A surface Cu atom (bonded to 8 Cu, and to N of the adsorbate; 0.1 Å above the adsorbate-free surface's top heavy atom) beside intact adsorbed aniline on adsorbate-free Cu(100) (surface concentration Γ = 0.99 nm⁻²) was studied in r2SCAN ΔSCF on r2SCAN+rVV10 geometries (remark: its lab check passed, but had no case like this), where its Cu 2p3/2 BE (vs. EF, one-point calibration to experiment) equals 932.49 eV, its Cu 2p3/2 CLS relative to the substrate component equals -0.31 eV, its initial-state Cu 2p3/2 chemical shift referenced to the substrate signal equals -0.48 eV and its final-state (screening) contribution to the Cu 2p3/2 binding energy shift from the substrate line equals 0.17 eV.